- Sn$_{2}$Si$_{4}$C$_{5}$Ge (space group Cm), C$_\text{i}^{0}$ defect, 36-atom cell, from the pure elements: r²SCAN+D3(BJ)-ATM+SOC (remark: doubtful: it includes the strain energy of another functional's geometry) defect formation enthalpy ΔH$_{f}$ 3.7 eV
- TlInP2S7 (space group C2), Ge substituting for P, 1 in 6: DFT (PBE) (remark: doubtful: the moment doesn't fit the electron count, so bands are partly filled on this k-mesh) total spin moment m$_{s}$ of the cell 0.611 Bohr magnetons, largest atomic spin magnetic moment 0.148 Bohr magnetons